Simulation summary

Q: What does r²SCAN+rVV10 with HSE06 band edges give for SiGe(110) (F-43m) on top of SnSb2Te4(0001) (R-3m)?
A: The VBO (SiGe relative to SnSb2Te4) is 0.116 eV and the CBO (SiGe relative to SnSb2Te4) is 0.906 eV.

Task: estimate the r²SCAN+rVV10 with HSE06 band edges result for SiC(100) (F-43m) on top of Ca3BiN(100) (Pm-3m).
Answer: VBO (SiC relative to Ca3BiN) -1.44 eV and CBO (SiC relative to Ca3BiN) 0.0728 eV

Task: estimate the r²SCAN+rVV10 with HSE06 band edges result for PbS(100) (Fm-3m) on top of BaZnOS(010) (Cmcm).
Answer: VBO (PbS relative to BaZnOS) 1.26 eV and CBO (PbS relative to BaZnOS) -1.68 eV

Task: estimate the r²SCAN+rVV10 with HSE06 band edges result for BaAgP(10-12) (P63/mmc) on top of As2Se3(010) (P21/c).
Answer: VBO (BaAgP relative to As2Se3) 0.784 eV and CBO (BaAgP relative to As2Se3) -0.446 eV